At the DFT-PBEsol level, CoWMo2Si8 (Immm) shows a formation energy of -0.42 eV/atom.
According to DFT-PBEsol, the (001) facet of CoCu₅ (P2/m, no. 10) (12.4 Å film) has a net magnetic moment of 0.23 μB/atom.
According to vdW-DF-cx, a film with its surfaces parallel to the (100) planes of HgIn₂ (about 9 Å thick, with Ag for the outermost Hg) (remark: doubtful) has a density of states within about 0.2 eV of the Fermi level of 0.475 states/eV per atom.
According to DFT-PBEsol, neutral Va_O (site 4 of 8) in ordered Sn₀.₁₂₅Ge₀.₁₂₅Si₀.₇₅O₂ (C2, no. 5) (24-atom cell) has a theoretical widest gap near the Fermi level of 4.461 eV and a theoretical gap between filled and empty levels of 4.461 eV.
At the DFT-PBE level, B_C (site 1 of 5) in ordered Sn₀.₂Si₀.₈C (P3m1, no. 156) (5% B) (remark: doubtful) shows a net spin moment of the cell of 0.245 μB and a largest spin moment on one atom of 0.032 μB.
At the DFT-PBE level, a film with its surfaces parallel to the (100) planes of MoPt (about 9 Å thick ({0001} on the underlying hexagonal axes), with Fe for the outermost Mo) shows a density of states within about 0.2 eV of the Fermi level of 1.028 states/eV per atom, a spin polarisation near the Fermi level of -19.14 % and a largest spin moment on one atom of 3.015 μB.
According to DFT-PBEsol, ordered Ga₀.₄In₀.₂Al₀.₄N (Cm, no. 8) (remark: doubtful) has a mean electron effective mass of 0.30 m_e.
At the DFT-r2SCAN level, ScInGa₂Al₄P₈ (Pm, no. 6) shows a mean electron effective mass of 0.64 m_e.
At the DFT-PBEsol level, ordered Al₀.₃₇₅Ga₀.₆₂₅Te₀.₂₅Se₀.₂₅S₀.₅ (P1, no. 1) shows a formation energy of -0.51 eV/atom.
According to DFT-PBEsol, Cd substituting for Cu in delafossite CuYO2 (R-3m) (25% Cd) has a lattice constant a of 3.516 Å, a lattice constant c of 17.26 Å, a mean distance from the doped site to its 2 nearest neighbours of 2.162 Å and a change in volume per atom of 2.447 %.
At the HSE06@PBE level, a 2D sheet of ordered BiSbS₁.₅Te₁.₅ (Cm, no. 8) (2 layers) shows a theoretical smallest direct gap of 0.763 eV.
At the DFT-PBE level, the (100) facet of RhIrO₄ (Cmmm, no. 65) (6.4 Å film) shows a work function of 6.30 eV.
According to MACE-MPA-0+D3(BJ) (machine-learned potential), Y2Sc2InN5 (I4mm) (remark: without LO-TO splitting) has a highest zone-center phonon frequency of 627 cm-1.
At the DFT-PBEsol level, the (110) facet of ordered Hf₀.₅Zr₀.₅O₂ (I4₁/a, no. 88) (5.4 Å film) shows a theoretical band gap of 2.87 eV.
According to HSE06@PBE, the (112̄0) facet of ordered Hg₀.₂₅Zn₀.₇₅S (P3m1, no. 156) (7.7 Å film) has an electron affinity of 3.74 eV.
At the DFT (LDA) level, P substituting for Se (next to 3 Ti) in a sheet of TaTi2Se6 (16.7% P) shows a density of states within about 0.4 eV of the Fermi level of 0.293 states/eV per atom.
At the DFT-PBE level, a film with its surfaces parallel to the (010) planes of TiPtSi₂ (about 9 Å thick (on the ordered crystal's own axes)) shows a work function of 4.76 eV.
According to DFT-PBEsol, SnSi₄C₃Ge₂ (Cm, no. 8) has a density of states within about 0.4 eV of the Fermi level of 0.167 states/eV per atom.
According to HSE06@PBE, the (010) surface of AlB2N3 (Cm) (5.3 Å film) has a theoretical band gap of 3.74 eV.
According to DFT-PBE, neutral Va_Te (site 5 of 5) in ordered Sb₂Se₀.₅Te₂.₅ (P1, no. 1) (30-atom cell) has a mean outward shift of the defect site's first shell of neighbours of -0.097 Å and a largest shift of a host atom of 0.544 Å.
At the DFT-PBEsol level, the (112̄0) facet of ordered Ge₀.₅Sn₀.₅S₀.₅Se₀.₅ (R3m, no. 160) (8.0 Å film) shows a surface energy of 0.27 J/m2.
According to DFT-PBEsol, Zr6P2O (C2/m) has a density of states within about 0.4 eV of the Fermi level of 0.609 states/eV per atom.
According to DFT-PBEsol, the (100) facet of GaAl₂As₃ (I4̄m2, no. 119) (6.0 Å film) has an electron affinity of 5.06 eV.
At the DFT-PBEsol level, In substituting for Si in GeSiN2O (Cm) (1 in 6) (remark: doubtful) shows a net spin moment of the cell of 0.177 μB and a largest spin moment on one atom of 0.086 μB.